At the DFT-r2SCAN level, PdLa₃ (Pnma) shows a reflectivity at 450 nm of 56 %, a reflectivity at 550 nm of 66 %, a reflectivity at 633 nm of 69 % and a reflectivity at 650 nm of 69 %.
According to DFT-r2SCAN, VCu₃O₄ (I4̄2m) has an absolute value of the nuclear quadrupole coupling constant of oxygen of 0.119 MHz and a highest O NQR frequency of 0.035 MHz.
At the DFT-r2SCAN level, CuFrF₅ (Immm) shows a net magnetization of 0.00 μB/atom.
According to DFT-HSE06, RbGdP4O12 (P21/c) has a theoretical direct gap E_g^dir of 7.51 eV.
According to DFT-r2SCAN, GaAu₄Cu₂ (I4/mmm) has a mean Bader charge on copper atoms of 0.37 e, a mean Bader charge on gold atoms of -0.37 e and a mean Bader charge on gallium atoms of 0.75 e.
According to DFT-r2SCAN, Ca4Cu3Ag (Pmm2) has a cell volume per atom of 24.5 Å³ per atom.
At the DFT-r2SCAN level, SnZrHf₂ (Cmcm) (remark: metallic, and in good metals electrons carry most of the heat) shows a K/μ of 1.93, a P-wave velocity V_P of 4.20 km/s, a transverse acoustic velocity of 2.32 km/s, a mean acoustic wave velocity of 2.59 km/s, a Debye temperature T_D of 272 K and a lower limit of lattice thermal conductivity of 0.61 W m-1 K-1.
At the r2SCAN+U level, Fe₂La₃O₁₀ (C2/m) shows a site-projected magnetic moment of Fe of 2.55 Bohr magnetons.
According to r2SCAN+rVV10, AlK₃P₂ (P1̄) has an energy above the ground-state hull of 0.0 meV/atom, a cohesive energy per atom of 2.90 eV/atom and a calculated density of 1.98 g cm⁻³.
According to r2SCAN+U, MoLiCsF₆ (C2) has a μ_0M of 0.14 T.
At the DFT-r2SCAN level, Ga₅Ir₂ (C2/c) shows a resistivity–mean free path product along the worst axis of 62.4 ×10⁻¹⁶ Ω m².
At the r2SCAN+rVV10 shifted to the HSE06 gap level, VRb₂S₃ (Cmcm) shows a refractive index n (λ → ∞) of 2.26, a high-frequency dielectric constant ε_∞ of 5.12, an index of refraction n for 589 nm light of 2.90, a birefringence in the long-wavelength limit of 0.333, a double refraction for 589 nm light of 1.250 and an E_onset (direct absorption, α = 1/μm) of 2.04 eV.